| Formula | System | Method | Remark | Core-level Zr 3d5/2 binding energy (from the vacuum level of the adsorbate-free surface, calibrated to one measured line) [eV] |
|---|---|---|---|---|
| hydroxylated m-ZrO2(-111) slab with 4.5 bridge-bonded OH per nm² of surface | surface Zr atom (bonded to 7 O, and to O of the adsorbate; 1.5 Å below the adsorbate-free surface's top heavy atom) beside reacted tBuCOOH (split into C5H9O2 (on Zr) and H (on O)), areal coverage of 0.75 per square nanometer | r²SCAN ΔSCF on r²SCAN+rVV10 geometries | its lab check passed, but had no case like this; its calibration, in a metal, may not carry over; other products may be lower; less sure for a transition metal in a compound | 186.66 |